compound  space group  case  observed  theory  remark  result
L10 GaTi  -  -  -  PBE  -  min. optical phonon freq. at Γ (imag. as negative) 190.3 cm⁻¹
ordered BaZr0.5Ti0.5O3  P4mm  -  -  PBE  without LO-TO splitting  top zone-centre optical mode 726 cm⁻¹
NiPtSi2  P2_1  (001)-plane biaxial strain: +3%  -  PBEsol  -  electronic density of states near the Fermi level (within about 0.4 eV) 0.309 states/eV per atom; average of the two in-plane principal stresses (tension taken as positive) 4.757 GPa
Ir2TiZn  Fm-3m  (111)-plane biaxial strain: -0.8%  -  PBE  -  V/N 14.2 Å^3/atom
L12 Cu3Au  -  -  C11 190.7 GPa (fcc, single crystal, ordered), C12 138.3 GPa (single crystal), C44 66.3 GPa (fcc, single crystal, ordered); Cu3Au (fcc, Fm-3m): Young's modulus 114.74 GPa (polycrystal)  PBE  -  electronic density of states near the Fermi level (within about 0.2 eV) 0.271 states/eV per atom; VRH shear modulus G 45.68 GPa; polycrystalline Young's modulus (Hill) 123.6 GPa; C11 176.2 GPa; C12 122.3 GPa; C44 65.13 GPa
CdHfBi2  R-3m  on the lattice of CdTiBi2  -  PBE  -  calculated energy gap 0.00 eV
AlMo2Ru  Fm-3m  using the RuCo2Al cell parameters  -  PBEsol  -  calculated energy gap 0.00 eV
Ni3Co5SiGe3  P3m1  -  -  PBEsol  -  magnetization M 0.11 Bohr magnetons per atom
InZnY  Imma  -  -  revPBE  -  V/N 23.0 Å^3/atom
Bi3Sr5  P6_3/mcm  -0.75% [11-20] uniaxial strain  -  PBEsol  -  V/N 37.1 Å^3/atom
Zn3Mg4O7  R-3m  ordered R-3m structure with 14% unlike-atom pairs  -  MACE-MPA-0 (machine-learned potential)  -  V/N 9.9 Å^3/atom
RuTiPb2O6  Pmm2  (001)-plane biaxial strain: -1.6%  -  PBE  -  unit-cell edge length a 3.892 Å; b-axis lattice constant 7.892 Å; lattice parameter c 4.068 Å; theoretical density 8.762 g/cm^3; average nearest-neighbor distance ⟨dNN⟩ 2.059 Å; distance from lead to the closest atom in its first coordination shell 2.576 Å